First-principles data

Crystal  Space group  Theory  Remark  Result
Sc<sub>2</sub>Ni<sub>3</sub>PtSi<sub>4</sub>  P-4m2  r2SCAN  -  3d-projected electron count per Sc site in the occupied bands 1.9; occupied Sc 3d band centre relative to E<sub>F</sub> -2.36 eV; 3d-projected electron count per Ni site in the occupied bands 8.9; occupied Ni 3d band centre relative to E<sub>F</sub> -2.80 eV; 5d-projected electron count per Pt site in the occupied bands 8.9; occupied Pt 5d band centre relative to E<sub>F</sub> -4.90 eV
VMo7  P4/mmm  r2SCAN  -  C11 416 GPa; C12 221 GPa; C13 155 GPa; C33 481 GPa; C44 97.7 GPa; C66 162 GPa
In2(BF4)F  Cm  r²SCAN+rVV10  -  K<sub>0</sub> 29 GPa
Y<sub>2</sub>NiRu<sub>3</sub>  R-3m  r2SCAN  -  4d-projected electron count per Y site in the occupied bands 2.1; occupied Y 4d band centre relative to E<sub>F</sub> -2.43 eV; 3d-projected electron count per Ni site in the occupied bands 8.8; occupied Ni 3d band centre relative to E<sub>F</sub> -1.87 eV; 4d-projected electron count per Ru site in the occupied bands 7.3; occupied Ru 4d band centre relative to E<sub>F</sub> -2.60 eV
AgCdScCl6  #163  r²SCAN+rVV10 shifted to the HSE06 gap  -  n<sub>⊥c</sub> (λ = 589 nm) 1.94; n (E ∥ c, λ = 589 nm) 1.93
TaNbW<sub>2</sub>  P4/mmm  r2SCAN  -  zz component of the Nb electric-field-gradient tensor in its principal axis system -0.20 ×10²¹ V/m²; asymmetry parameter η of the Nb EFG tensor 0.00; absolute value of eQV_zz/h at the niobium nucleus 1.55 MHz; highest-frequency Nb NQR line 0.258 MHz
C12H14O4S3  P-1  r²SCAN+rVV10 shifted to the HSE06 gap  -  real part of the refractive index at 589 nm with the electric field 24° off the a axis 1.63; n (λ = 589 nm, E at 23° to c) 1.93; n (λ = 589 nm, E at 25° to b) 2.06
Ca2InSn  P21/m  r2SCAN  metallic, and in good metals electrons carry most of the heat  K/μ 1.50; longitudinal sound velocity 4.16 km/s; transverse sound velocity 2.47 km/s; mean sound speed 2.73 km/s; θ<sub>D</sub> 260 K; minimum lattice contribution to the thermal conductivity 0.51 W/m·K
SrYAuSi<sub>3</sub>  Fmmm  r2SCAN  -  4d-projected electron count per Y site in the occupied bands 2.1; occupied Y 4d band centre relative to E<sub>F</sub> -2.40 eV; 5d-projected electron count per Au site in the occupied bands 9.6; occupied Au 5d band centre relative to E<sub>F</sub> -5.94 eV; 3p-projected electron count per Si site in the occupied bands 3.3; occupied Si 3p band centre relative to E<sub>F</sub> -3.52 eV
LiNiAsO<sub>4</sub>  Pnma  r²SCAN+U  -  2p-projected electron count per O site in the occupied bands 5.1; DOS-weighted average of E − E<sub>VBM</sub> over occupied O 2p states -2.73 eV
B1 YTe  -  r²SCAN+rVV10  -  average Y Bader charge 1.62 e; average Te Bader charge -1.62 e
Li<sub>3</sub>MnF<sub>5</sub>  P-1  r²SCAN+U  -  separation of the two highest valence bands in the VBM spin channel 0.32 eV; energy offset to the valence-band maximum of the other spin channel 0.27 eV
Na<sub>2</sub>ZnF<sub>5</sub>  Immm  r2SCAN  -  V/N 13 Å3/atom
Ge<sub>7</sub>Si<sub>9</sub>  P1  r²SCAN shifted to the HSE06 gap  -  long-wavelength refractive index 3.50; electronic contribution to the dielectric constant 12.3; n(589 nm) 4.13; long-wavelength Δn 0.009; double refraction for 589 nm light 0.020; photon energy at which the direct absorption coefficient reaches 1 μm⁻¹ 2.25 eV
CuGa(SO<sub>4</sub>)<sub>2</sub>  C2/m  r²SCAN with spin–orbit coupling  -  VB spin splitting 0.00 meV; α (VB spin splitting) 0.00 eV Å; conduction-band spin splitting 0.00 meV; conduction-band spin-splitting constant α 0.00 eV Å
C<sub>8</sub>H<sub>10</sub>O<sub>8</sub>  P2<sub>1</sub>/c  r²SCAN+rVV10  -  energy offset between the first and second valence bands 0.00 eV